Computed values

With PBEsol, we obtain for As1 Ga1 In3 N3 (Pm) a DOS near EF (about ±0.2 eV) of 0.118 states/eV per atom.
With r2SCAN, we obtain for C1 Nb1 S1 Sc1 (R3m) a DOS near EF (about ±0.2 eV) of 0.274 states/eV per atom and an average Fermi velocity of 3.222 10⁵ m/s.
Calculations on Cs2RbAgF6 (Fm-3m) with WC yield a DOS near EF (about ±0.2 eV) of 0.979 states/eV per atom.
Calculations on Sn2GePb2 (Imm2) with r²SCAN+rVV10 yield a DOS near EF (about ±0.2 eV) of 0.173 states/eV per atom.
Calculations on Co1 Pt3 Si4 (Pm) (+1% equibiaxial strain in (001)) with AM05 yield a DOS near EF (about ±0.2 eV) of 0.277 states/eV per atom.
With r2SCAN, we obtain for C3 Ta2 V1 (I4/mmm) a DOS near EF (about ±0.2 eV) of 0.379 states/eV per atom.
Calculations on a 2D sheet of Mo1 Re1 Te4 with PBE yield a DOS near EF (about ±0.2 eV) of 0.361 states/eV per atom.
With LDA, we obtain for Hf1 N3 Ti2 (I4/mmm) (+0.75% equibiaxial strain in (001)) a DOS near EF (about ±0.2 eV) of 0.389 states/eV per atom.
Calculations on Ga1 In1 Sb2 (P3m1) (-1% equibiaxial strain in (0001)) with PBE yield a DOS near EF (about ±0.2 eV) of 0.018 states/eV per atom.
Calculations on Al4NAs3 (Cmmm) with PBE yield a DOS near EF (about ±0.2 eV) of 0.347 states/eV per atom.
With LDA, we obtain for Co2SSe (P4mm) a DOS near EF (about ±0.2 eV) of 1.174 states/eV per atom, an average Fermi velocity of 2.194 10⁵ m/s, a spin polarisation near the Fermi level of 6.60 % and a highest spin moment of any atom of 0.069 Bohr magnetons.
With LDA, we obtain for Co1 Mo2 Ni1 (Pmmm) a DOS near EF (about ±0.2 eV) of 0.760 states/eV per atom.
Calculations on N4 Nb1 W2 Zr1 (Pmm2) with r2SCAN yield a DOS near EF (about ±0.2 eV) of 0.239 states/eV per atom.
With revPBE, we obtain for Au2 Ni3 Sn2 (C2/m) (-1.5% [001] uniaxial strain) a DOS near EF (about ±0.2 eV) of 0.703 states/eV per atom.
Calculations on In1 Sb1 Se3 (Immm) with PBE yield a DOS near EF (about ±0.2 eV) of 0.358 states/eV per atom.
Calculations on Ni1 Si4 Ta3 (Pm) with PW91 yield a DOS near EF (about ±0.2 eV) of 0.435 states/eV per atom.